First-principles data

[r2SCAN] Mo5SiP2 (space group #69), no spin: calculated band-gap energy = 0.00 eV
[r2SCAN] AcTaO4 (space group #36): average volume per atom = 14.2 A^3/atom
[a calculation of effective masses (r2SCAN on HSE06's structure, without spin-orbit coupling)] cubic LaGaO3: direction-averaged hole mass = 1.55 mₑ, conduction-band density of states effective mass = 1.00 mₑ, electron effective mass in the lightest direction = 0.65 mₑ, heaviest principal electron mass = 0.65 mₑ, interband spacing to the next-higher band at the electron band edge = 0.00 eV, hole density-of-states effective mass = 13.18 mₑ
[r2SCAN+rVV10] InGa3O6 (space group #8): net magnetization = 0.00 Bohr magnetons per atom
[r2SCAN+rVV10] Li2SnO2 (space group #15): volumetric mass density = 4.55 g cm⁻³, signed distance to the hull of all other phases (positive above) = 53 meV atom⁻¹, atomization energy per atom = 4.31 eV/atom
[r2SCAN+rVV10] CsAsOF4 (space group #14): formation energy = -2.50 eV/atom
[DD-r2SCANH with spin-orbit coupling] Li5AsS4Cl2 (space group Amm2): Eg^dir − Eg (DD-r2SCANH) = 0.10 eV
[r2SCAN] cubic YH3: formation energy = -0.63 eV/atom [experiment: YH3 (P-3c1): formation enthalpy -64 kcal/mol, or -0.694 eV/atom (298.15 K)]